Computed values

[LAK] Ta [Im-3m], +1% uniaxial strain along [001]: product of resistivity and electron mean free path in the ab plane = 4.799 10⁻¹⁶ Ω m², ρ0λ along c = 4.981 10⁻¹⁶ Ω m², strain energy Es = 0.697 meV atom⁻¹, longitudinal stress in uniaxial tension (+) or compression (−) = 1.226 GPa